Computed values

Q: What does GGA-PBEsol give for Ga6ON5 (space group P3m1) (wavelength: 555, thickness: 200)?
A: The b* is 3, the chroma √(a*² + b*²) is 10, the solar absorption efficiency of a flat surface is 79 %, the visible light transmittance of a film 200 nm thick is 12 %, the spectral bandwidth of optical hyperbolicity is 0.05 eV and the reflectivity difference ΔR between polarisations at λ = 555 nm is 11 points.

Task: estimate the r²SCAN result for AlBO3 (space group Cmcm).
Answer: calculated density 3.43 g/cm3, decomposition energy ΔEd (compound minus competing phases) 50 meV atom⁻¹ and cohesive energy Ec 6.57 eV per atom

Q: What does HSE give for monoclinic Tl3TmF6 (thallium thulium fluoride) (space group #14) (remark: 4f levels left out)?
A: The calculated direct band gap is 5.07 eV.

Q: What does r²SCAN give for orthorhombic OsBeSi (osmium beryllium silicide) (space group #43)?
A: The formation energy per atom is -0.52 eV per atom.

Task: estimate the HSE result for cubic Ba3V2S8 (barium vanadium sulfide) (space group #220).
Answer: calculated E_gap 2.55 eV

Q: What does r²SCAN give for the (31-3) surface of monoclinic intermetallic NiCu4Al5 (space group #12) (NSP calculation)?
A: The work function Φ is 4.66 eV.

Task: estimate the r²SCAN result for the (113) surface of tetragonal intermetallic Sc3CoGa2Al9 (space group #123) (NSP calculation).
Answer: γ_surf 1.52 J/m²

Q: What does G0W0 with spin-orbit coupling give for tetragonal In2MgP4Si (space group #82)?
A: The calculated E_gap is 2.23 eV.